r2SCAN gives Mn₆Fe₃Se₁₀ (space group #21) a largest atomic moment of 4.23 μB, a magnetisation of 0.40 T, a size of the spin polarisation at Fermi level of 100 % and a lead of parallel spins over the best other order of -218 meV per magnetic atom.